Simulation summary

Si, substitutional Te atom, defect charge +1, electron spin 1/2, local symmetry close to Td | r2SCAN on HSE06 geometries (remark: probably depends on the cell's size; sensitive to the k-mesh) | net spin on all the Si atoms 0.99 electrons | net spin on all the Te atoms 0.01 electrons